[r2SCANh] Bi2Ti2O7 (Cc): mean atomic volume = 12.9 Å³ per atom
[DFT-PBEsol] TlLa2VMo2O12 (C2/c): ρ = 5.88 g/cm³, energy relative to the most stable decomposition products = 28 meV atom⁻¹
[r2SCAN with independent particles and G0W0's gap] IrB (F-43m): spread in the absorption edge across light polarizations = 0.00 eV, independent-particle electronic dielectric constant = 50.93, theoretical maximum solar cell efficiency for a film 500 nm thick = 13.5 %, absorption coefficient at 589 nm = 124.37 per μm
[DFT (r2SCAN)] ZnV4Se8 (F-43m), temperature: 300 (remark: without scattering by spins): largest principal value of the r2SCAN BTE lattice thermal conductivity tensor at 300 K = 8.76 W m-1 K-1, average lattice thermal conductivity κ_L at 300 K without isotope scattering (Boltzmann transport equation, r2SCAN) = 8.91 W m-1 K-1, BTE-calculated LTC along the a axis at 300 K using r2SCAN = 8.76 W m-1 K-1, b-axis lattice thermal conductivity at 300 K from the Boltzmann transport equation with r2SCAN = 8.76 W m-1 K-1, c-axis lattice thermal conductivity at 300 K from the Boltzmann transport equation with r2SCAN = 8.76 W m-1 K-1
[rev-vdW-DF2] SrCaSbBr (R3m): ρ = 4.07 g/cm³, energy relative to the most stable decomposition products = 65 meV atom⁻¹
[DFT (r2SCAN)] CuAsSe (Pnma), (201) surface: specific surface energy = 0.44 J/m^2
[hybrid DFT (HSE06)] B1 GaN: calculated smallest valence-to-conduction band separation at the same k-point = 4.14 eV [observed: GaN (P63mc): band gap = 3.4 eV (bulk)]
[r2SCAN, for the best-conducting or the mean polarisation] Cs6O (I4/mmm): ħω_p of the lowest plasmon (most conductive polarisation or polarisation average) = 2.31 eV
[DFT (r2SCAN)] Sr8Be2GeSi5B4O28 (P2): optical dielectric constant = 2.89, min ω_opt(Γ) = -129 cm-1, maximum zone-center phonon frequency with LO-TO splitting = 1468 cm-1
[DFT (r2SCAN)] CoMn3N4 (Cmmm): net spin moment = 0.00 μ_B/atom
[Boltzmann equation in PET-MAD, on a structure that the potential relaxed and DFT didn't] CsSr10SnSb9 (Iba2), temperature: 300: relative weight of the Wigner coherence term in κ_lat at 300 K (BTE with an ML interatomic potential) = 66.72 %, τ_4ph⁻¹/τ_tot⁻¹ for heat-carrying phonons at T = 300 K (machine-learned potential, Boltzmann equation) = 14.9 %, MFP below which phonons contribute 50% of κ_lat at 300 K (ML potential, BTE) = 7.0 nm, κ_ph(300 K) along a from Boltzmann transport with a machine-learned force field = 0.32 W m-1 K-1, b-axis lattice thermal conductivity at 300 K (machine-learned interatomic potential, phonon BTE) = 0.28 W m-1 K-1, κ_ph ∥ c (300 K, BTE, ML potential) = 0.34 W m-1 K-1
[hybrid DFT (HSE06)] AgMgF5 (Imma): birefringence Δn (λ = 193 nm, HSE06 bands) = 0.434
[r2SCAN with the coupling to phonons] PdBe2 (P63/mmc), spin-orbit: if heavy: r2SCAN electronic specific heat coefficient γ, including any spin-orbit correction = 2.61 mJ/(mol K²)
[anisotropic Eliashberg theory in r2SCAN] Ru: superconducting transition temperature from anisotropic Eliashberg theory in r2SCAN, including any correction for spin-orbit coupling = 1.5 K
[DFT (r2SCAN)] MgHgSi2As4 (I-4): E_form = -0.24 eV per atom
[DFT (r2SCAN)] MgRhIn(011) slab (Fdd2): specific surface energy = 1.03 J/m^2